{"compound": "α-SnO", "system": "+1.5% biaxial strain in the (001) plane", "method": "rev-vdW-DF2", "strain component in the direction normal to (001) [%]": -1.280}